First-principles data

Crystal; System; Functional; Remark; Vertical ionization energy [eV]
gaseous furan; -; r²SCAN-D4//ωB97X-D3(BJ); this method's mean absolute error is over its lab check's limit; 8.82
gaseous ZnMe(nPr); name: methyl(propyl)zinc; PBE0-D3(BJ)//ωB97X-D3(BJ); -; 8.70